DFT results

HSE06 ΔSCF on r²SCAN+rVV10 geometries gives a C atom (in a molecule with no bond to the surface; bonded to 3 H and C; one of 2 alike) of intact adsorbed acetylacetone (enol) on hydroxyl-covered (0001) face of alpha-Al$_2$O$_3$ bearing 15.3 bridged OH groups per square nanometre (coverage 0.73 × 10¹⁴ cm⁻²) (remark: not checked against measurements) a C 1s BE shift from Hacac vapor (reference atom: C bonded to 3 H and C, heavy-neighbor distance 1.50 Å) of -1.07 eV. ωB97X-D3(BJ) predicts that gaseous GeCl2(NH3) (name: amminedichlorogermanium) has a distance from central Ge to ligand Cl of 2.236 Å, a d(Ge–N) of 2.175 Å, a θ(Cl–Ge–Cl) of 99 ° and a chlorine–germanium–nitrogen angle of 86 °. HSE06 ΔSCF on r²SCAN+rVV10 geometries predicts that a C atom (bonded to H and 2 C; one of 3 alike) of intact adsorbed pyridine on clean Si(100)-p(2×2) with buckled dimers (coverage 0.85 × 10¹⁴ cm⁻²) (remark: not checked against measurements; less sure, as electrons probably drifted into a level that the hole pulls down) has a core-level C 1s binding-energy shift (relative to C bonded to H and 2 C in gaseous pyridine, 1.39 and 1.39 Å from its heavy neighbours) of -0.07 eV. r²SCAN with semicore states gives an O atom (bonded to 1 In and 2 Ga at 1.86 to 2.09 Å) in underdense amorphous InGaZnO$_4$ of density 4.75 g/cm³ (defect-free, melt-quenched sample 8) (remark: such values missed their lab check; a learned potential made the glass) a ¹⁷O QCC (C_Q) of 5.20 MHz.